Computed values

Within r²SCAN, an In atom (neighbours O at 2.07, 2.13, 2.16, 2.17 and 2.22 Å; nearest metal Ga at 2.97 Å; 5.39 Å from the defect) at an O vacancy holding one H (charge 0; as H on metal; the missing O was bonded to 2 Ga and 1 Zn; nearest metals Zn at 1.4 Å, Ga at 1.9 Å, Ga at 2.3 Å, Zn at 3.1 Å and Zn at 3.7 Å) in amorphous In-Ga-Zn oxide (In:Ga:Zn = 1:3:2) (remark: a learned potential made the glass; this form is never the stable one in HSE06) is found to have an integrated s spin density within the atom's PAW sphere of 0.001 electrons, an on-site p spin magnetisation within the PAW radius of 0.001 electrons and a d contribution to the atomic spin moment inside the PAW sphere of 0.001 electrons.
Within rev-vdW-DF2//r2SCAN+rVV10, the etch step Cl2(g) → Cl (on 1 O) + Cl (on 1 Sn) (Cl2 breaking its Cl-Cl bond) on bare rutile SnO2(110) (1.29 nm² cell) (remark: not checked against measurements; sensitive to the slab's thickness) is found to have an E_ads = E(surface + reactant) − E(surface) − E(reactant) of -0.80 eV and an E_rxn (product minus isolated reactants) of -1.13 eV.
Na at an interstitial site (Na_{i}) in carbon [Fd-3m, no. 227] (charge state +1, free-carrier scattering neglected, defect concentration 1 × 10²⁰ cm⁻³, T = 300 K, RTA) was studied in r2SCAN + T-matrix and Boltzmann transport (remark: this method missed its lab check on dopants that give free carriers), where its phonon frequency at 50% cumulative lattice thermal conductivity equals 4.5 THz and its phonon mean free path Λ corresponding to a normalized cumulative thermal conductivity of 50% equals 2500 nm.
SnMo6Se8 [R-3] (r2SCAN structure) was studied in r²SCAN, where its Fermi velocity averaged over the Fermi surface equals 1.96 ×10⁵ m/s.
ZrO2 (polar orthorhombic Pca2₁) doped with La on 6.25% of the cation sublattice and charge-balanced by vacancies on 1.56% of O sites ((001) film, -1% biaxial strain, one Zr30La2O63 SQS) was studied in DFT-LDA (remark: not checked against measurements), where its calculated band gap (counting any defect levels) equals 3.40 eV.
A neutral Ga atom on Al's site in H-covered AlN(0001)-2×2 with N adatoms (1.00 nm² surface cell) was studied in r2SCAN+rVV10 (remark: its k-points omit Γ, so the gap may be too wide), where its calculated gap of the thin slab with its surface states (with Ga in the top atomic layer (a covered site)) equals 4.25 eV and its calculated gap of the thin slab with its surface states (with Ga in the top atomic layer (a site that bears an adatom)) equals 4.15 eV.
Within ωB97M-V//ωB97X-D3(BJ), the gas-phase oxidative addition of SiH4 to W(CO)5 to form WH(SiH3)(CO)5 (remark: this method missed its lab check on transition metals' reaction enthalpies; the bond is only partly broken in the product) is found to have a heat of reaction ΔH at 298 K of -91.5 kJ mol⁻¹, a reaction free energy ΔG at 100 °C and 1 bar of -44.4 kJ mol⁻¹, a reaction free energy ΔG at 200 °C and 1 bar of -31.3 kJ mol⁻¹, a reaction free energy ΔG at 300 °C and 1 bar of -18.4 kJ mol⁻¹ and a reaction free energy ΔG at 400 °C and 1 bar of -5.6 kJ mol⁻¹.
Within transition-state theory on rev-vdW-DF2//r2SCAN+rVV10, Mo(CO)6 adsorbed on a full inhibitor layer of CF3COOH (bound by CF3COOH + NH2* → C2O2F3* + NH3; 3.4 per nm²), less one molecule per cell, on amorphous Si3N4 with 4.3 NH2 and 4.3 NH per nm² (1.16 nm² cell, gas at 10 Pa) (remark: not checked against measurements; one patch of a glass that a learned potential made; the slab has a lower form; with estimated vibrations) is found to have a base-10 logarithm of the equilibrium fractional coverage of the intact adsorbate at 250 °C, without reactions of -8.3.
the gas-phase dissociative ionization e⁻ + WCl(OH) → WCl + OH⁺ + 2 e⁻ was studied in ωB97M-V//ωB97X-D3(BJ) (remark: not checked against measurements; a ground state's spin is unsure), where its thermodynamic threshold energy at 0 K equals 18.26 eV.
Si on Ni's site in Ni [Fm-3m] was studied in GGA-PBEsol (remark: the same calculation in RPBE missed its lab check), where its trace of the relaxation volume tensor equals -0.2 Å^3, its strain derivative of the formation energy under tensile biaxial strain in the (111) plane equals 4 meV/% and its strain derivative of the defect formation energy under uniaxial tension along [100] equals 1 meV/%.
Within r2SCAN+rVV10, the ligand transfer F* + Hhfac → hfac* + HF, which hands hfac to the added Zr atom (originally bonded to 6 F) on β-ZrF4(100) bearing one additional ZrF4 unit (surface unit cell of 1.54 nm²) is found to have a ZPVE correction to the adsorption energy before reaction of 0.01 eV and a zero-point energy correction to the reaction energy, from separated reactants to separated products of -0.10 eV.
gaseous BMeBr2 (name: dibromo(methyl)borane) was studied in binary-encounter-Bethe (BEB) theory on Hartree-Fock orbitals with an ωB97M-V threshold (remark: not checked against measurements), where its electron-impact total ionization cross section (TICS) at 12 eV equals 0.354 Å², its electron-impact total ionization cross section (TICS) at 15 eV equals 1.92 Å², its electron-impact total ionization cross section (TICS) at 20 eV equals 4.98 Å², its electron-impact total ionization cross section (TICS) at 30 eV equals 8.91 Å², its electron-impact total ionization cross section (TICS) at 50 eV equals 11.8 Å² and its electron-impact total ionization cross section (TICS) at 70 eV equals 12.2 Å².